trigonal ScGa3Al2N6 [P3m1, No. 156], Sn substitutional on Al (Sn_{Al}) (site 2 of 2), Sn doping level: 25%
functional: GGA-PBE
lattice constant a: 3.257 Å
lattice constant c: 16.14 Å
mean distance from the doped site to its 4 nearest neighbours: 2.207 Å
change in volume per atom: 4.195 %

trigonal Cs2PdC2 [P-3m1, No. 164], B substitutional on C (B_{C}), on 1 of 12 sublattice sites
functional: r2SCAN+D3(BJ)
remark: doubtful
net spin moment of the cell: 1 μB
largest spin moment on one atom: 0.223 μB

tetragonal LaIrGe3 (100) [I4mm, No. 107], 4.5 Å thick film
functional: r²SCAN
density of states within about 0.2 eV of the Fermi level: 0.619 states/eV per atom

Pb4Hf3ZrS12 [Pm]
functional: r²SCAN
remark: doubtful: it includes the strain energy of another functional's geometry
energy of mixing from PbZrS3 and PbHfS3 in the Pnma structure: 0.271 meV/atom

Li3Zn [Fm-3m], Bi substituting for Zn, 1 in 8
functional: r²SCAN
remark: doubtful
lattice constant a: 6.406 Å
mean distance from the doped site to its 8 nearest neighbours: 2.825 Å
change in volume per atom: 2.692 %

orthorhombic Cd5S2Se2Te [Imm2, No. 44]
functional: rev-vdW-DF2
remark: doubtful: it includes the strain energy of another functional's geometry
formation energy: -0.58 eV per atom

tetragonal Li4BaN2 [I4_1/amd, No. 141]
functional: GGA-PBE
lattice constant a: 3.857 Å
lattice constant c: 28.33 Å
density: 3.043 g/cm³
mean distance to the nearest neighbour: 2.108 Å
shortest distance between two atoms: 1.934 Å

monoclinic GeSiO4 [Pc, No. 7], neutral O vacancy (V_{O}) (site 1 of 4), 24-atom simulation cell
functional: HSE06@PBE
calculated widest gap near the Fermi level: 5.576 eV
calculated gap between filled and empty levels: 5.576 eV

Hf2TiN3 [P2/m], O substituting for N (site 4 of 4), 1 in 12
functional: GGA-PBE
density of states within about 0.4 eV of the Fermi level: 0.377 states/eV per atom

monoclinic B2NP [Cm, No. 8]
functional: GFN1-xTB (tight binding)
volume: 9.8 Å³ per atom

RuCoSi2 [P4/mmm], (110) surface, 6.1 Å film
functional: optB88-vdW
work function: 5.07 eV

MgCd2ZnS4 [P3m1]
functional: GGA-PBEsol
electron effective mass: 0.16 electron masses

2H delafossite silver cobaltite
functional: HSE
calculated smallest direct gap: 3.087 eV

HfNb3N4 [Imm2]
functional: GGA-PBE
density of states within about 0.2 eV of the Fermi level: 0.350 states/eV per atom

monoclinic Na2ZnSnO4 (010) [C2/m, No. 12], 4.7 Å thick film
functional: GGA-PBEsol
mean distance to the nearest neighbour: 2.039 Å
distance between the film's outermost nuclei: 3.592 Å
shortest distance between two atoms: 1.892 Å

tetragonal Zr3SnO8 [I-42m, No. 121]
functional: MACE-MPA-0+D3(BJ) (machine-learned potential)
volume: 11.6 Å³ per atom

CoPtGeSi [Pmn21]
functional: r2SCAN+rVV10
remark: doubtful: it includes the strain energy of another functional's geometry
formation energy: -0.44 eV per atom

monoclinic Ga3AlN4 (010) [C2/m, No. 12], 6.0 Å thick film
functional: r2SCAN+D4
ionization energy: 4.79 eV

tetragonal TiWAl6 [P4/mmm, No. 123]
functional: AM05
density of states within about 0.4 eV of the Fermi level: 0.366 states/eV per atom

CdHgBr4 [C2/m], sheet, 2 layers
functional: PBEsol+D3(BJ)
ionization energy: 7.09 eV

monoclinic BiVP2Br2 [Pm, No. 6]
functional: DFT-LDA
calculated band gap: 0.00 eV

B2 LuAu
functional: WC
density of states within about 0.2 eV of the Fermi level: 0.483 states/eV per atom
mean Fermi velocity: 7.233 10⁵ m/s

hexagonal tungsten silicide (11-20) [P6_222, No. 180], 3.1 Å thick film
functional: DFT-LDA
remark: doubtful
work function: 4.83 eV
expt.: WSi2 (I4/mmm): work function 4.7 eV (300 K)

ε-dititanium nitride (001), 6.1 Å thick film
functional: GGA-PBE
work function: 3.15 eV